{"compound": "ordered Ba0.5Ca0.5O", "space_group": "P4/mmm", "method": "HISS", "elastic constant C33 [GPa]": 170.6, "elastic constant C44 [GPa]": 51.14, "Poisson's ratio (Hill average)": 0.265, "longitudinal speed of sound in a polycrystal [km/s]": 5.779, "transverse speed of sound in a polycrystal [km/s]": 3.266, "elastic Debye temperature [K]": 413.9}
{"compound": "Hf2MoTiO8", "space_group": "C222", "method": "DFT (r2SCAN)", "density of states within about 0.4 eV of the Fermi level [states/eV per atom]": 0.215, "spin polarisation near the Fermi level [%]": 94.95, "largest spin moment on one atom [μB]": 1.602}
{"compound": "AgAl3As2Se2", "space_group": "P-4m2", "method": "PET-OMat-S (machine-learned potential)", "bulk modulus [GPa]": 57}
{"compound": "Cs4RhO4", "space_group": "C2/m", "method": "DFT (r2SCAN)", "largest spin moment on one atom [μB]": 1.629}
{"compound": "AuIrNi6", "space_group": "P4/mmm", "system": "on the lattice of IrNi6Cu", "method": "DFT (r2SCAN)", "mean distance to the nearest neighbour [Å]": 2.481, "mean distance from the Au site to its 12 nearest neighbours [Å]": 2.534}
{"compound": "C6HfSi2Ti3", "space_group": "P3m1", "method": "MACE-MPA-0 (machine-learned potential)", "shear modulus (Hill average) [GPa]": 45.04, "Young's modulus (Hill average) [GPa]": 122.8, "elastic constant C11 [GPa]": 237.1, "elastic constant C12 [GPa]": 133.5, "elastic constant C13 [GPa]": 101.5, "elastic constant C33 [GPa]": 204.6}
{"compound": "Ga3TiW2", "space_group": "Cmmm", "method": "DFT (r2SCAN)", "formation energy [eV/atom]": -0.02}
{"compound": "As2BrClSr4", "space_group": "P-1", "system": "P-1 order", "method": "hybrid DFT (HSE06)", "density [g/cm³]": 3.929, "mean distance to the nearest neighbour [Å]": 3.121, "lattice constant a [Å]": 8.992, "lattice constant b [Å]": 8.991, "lattice constant c [Å]": 11.93}
{"compound": "AsIn2LiS2", "space_group": "I-4m2", "method": "DFT (LDA)", "electron effective mass [m_e]": 0.10}
{"compound": "AlAs4BGa4Sb2", "space_group": "Cm", "method": "HSEsol", "electron effective mass [m_e]": 0.08}
{"compound": "H6PdRb2", "space_group": "Fm-3m", "system": "+1% biaxial strain in the (001) plane, other dimensions held", "method": "GW (G0W0 from r2SCAN)", "calculated band gap [eV]": 6.19}
{"compound": "HfPt2Se4Te2", "space_group": "Cm", "system": "-1% biaxial strain in the (001) plane", "method": "r2SCAN+D3(BJ)", "lattice constant a [Å]": 18.90, "lattice constant b [Å]": 3.766, "lattice constant c [Å]": 6.116, "density [g/cm³]": 8.696, "mean distance to the nearest neighbour [Å]": 2.574, "shortest distance from Te to its first shell of neighbours [Å]": 2.620}